First-principles data

Within r2SCAN, interstitial Zn in BN (F-43m) (neutral) is found to have an interatomic distance r(Zn–N) to the 4th closest N atom of 1.85 angstrom and a bond-stretching force constant k between Zn and its 4th closest N atom of 15.7 eV/Å².